Calculated properties

* SrMg₂P₂ (space group P-3m1), p-type carriers: r2SCAN + SOC Seebeck coefficient at 600 K (doping 1e+18 per cm³) 664 μV/K, Seebeck coefficient at 600 K (doping 1e+19 per cm³) 466 μV/K, Seebeck coefficient at 600 K (doping 1e+20 per cm³) 274 μV/K, Seebeck coefficient at 600 K (doping 1e+21 per cm³) 108 μV/K
* CaFe₂Ti₂(PO₄)₆ (space group R3): r2SCAN+U highest phonon frequency 1211 cm-1, highest longitudinal phonon frequency at gamma 1202 cm-1, mean phonon frequency 484 cm-1, Debye temperature of the mean phonon frequency 928 K, widest phonon gap 265 cm-1, zero point energy 90.0 meV/atom